At the r²SCAN with HSE06 band edges level, crystalline NbTiN$_{2}$/a-ZrO$_{2}$ (remark: a learned potential made the glass; doubtful) shows a φ$_{Bp}$ of 4.267 eV.

At the r²SCAN+rVV10 with HSE06 band edges level, I4/mmm Ca4P2O(110) on F-43m TiCoSb(110) shows a valence-band offset (Ca$_{4}$P$_{2}$O minus TiCoSb) of -0.51 eV and a conduction-band offset (Ca$_{4}$P$_{2}$O minus TiCoSb) of 0.12 eV.